Simulation summary

Crystal, System, Functional, Remark, Result
α-cristobalite SiO2(101) with 4.9 single silanols per nm², "etch step (*O)3Si(CH3) + H2O(g) → (*O)3Si(OH) + CH4(g) (H2O replacing CH3), 1.63 nm² cell", transition-state theory on RPBE//r2SCAN+rVV10, r2SCAN+rVV10 missed its lab check on barriers, log10 of the rate of passage through the TS in s⁻¹ per free site from the gas-phase reactant at 1 Torr and 25 °C -32.9; log10 of the rate of passage through the TS in s⁻¹ per free site from the gas-phase reactant at 1 Torr and 250 °C -18.1; log10 of the rate of passage through the TS in s⁻¹ per free site from the gas-phase reactant at 1 Torr and 600 °C -10.0; log base 10 of the per-second reaction rate constant of the adsorbed species at 25 °C -27.7; log base 10 of the per-second reaction rate constant of the adsorbed species at 250 °C -10.6; log base 10 of the per-second reaction rate constant of the adsorbed species at 600 °C -1.5
clean Si(001)-2×1 with −1.5% in-plane biaxial strain, "reaction SiHCl3(g) → SiHCl2* + Cl* (dissociative adsorption; the two halves go to the two atoms of one dimer) at whichever two nearby dimer atoms give the lowest path (bare Si and bare Si), 2.29 nm² supercell", transition-state theory on HSE06-D3(BJ)//r2SCAN+rVV10, r2SCAN+rVV10 missed its lab check on barriers, "log rate (base 10, s⁻¹ per free site) with the gas at 1 Torr as the initial state, at 400 °C 3.7; log rate (base 10, s⁻¹ per free site) with the gas at 1 Torr as the initial state, at 600 °C 3.2; log rate (base 10, s⁻¹ per free site) with the gas at 1 Torr as the initial state, at 800 °C 2.9; log rate (base 10, s⁻¹ per free site) with the gas at 1 Torr as the initial state, at 1000 °C 2.7; log10[k(400 °C)/s⁻¹], starting from the adsorbed state 10.9; log10[k(600 °C)/s⁻¹], starting from the adsorbed state 11.1"